Q: What does DFT (r2SCAN) give for rhombohedral Ca5Ti3F16 [R-3m]?
A: The density is 3.56 g/cm³, the energy above competing phases is 29 meV/atom and the cohesive energy is 5.45 eV/atom.

Q: What does DFT (r2SCAN) give for orthorhombic EuGa2 [Imma]?
A: The largest atomic moment is 6.83 μB, the magnetisation is 1.26 T, the size of the spin polarisation at Fermi level is 71 % and the lead of parallel spins over the best other order is 16 meV per magnetic atom.

Q: What does r2SCAN+rVV10 give for tetragonal TaOCl3 [P42/mnm]?
A: The shear modulus is 18 GPa and the Young's modulus is 44 GPa.

Q: What does DFT (r2SCAN) give for orthorhombic CoTe2?
A: The largest atomic moment is 1.17 μB, the magnetisation is 0.17 T, the size of the spin polarisation at Fermi level is 100 % and the lead of parallel spins over the best other order is 73 meV per magnetic atom.

Task: estimate the r2SCAN+U result for trigonal LiZnGaF6 [P-31c].
Answer: net moment 0.0 μB per atom

Q: What does DFT (r2SCAN) give for orthorhombic LuHfTaO6 [Pna21]?
A: The density is 9.54 g/cm³, the energy above competing phases is 29 meV/atom and the cohesive energy is 7.55 eV/atom.

Task: estimate the r2SCAN+U result for monoclinic Li2CrF6 [P21/c].
Answer: energy of formation -2.9 eV per atom

Q: What does DFT (r2SCAN) give for rhombohedral Ba4Nb2WO12 [R3m]?
A: The net moment is 0.0 μB per atom.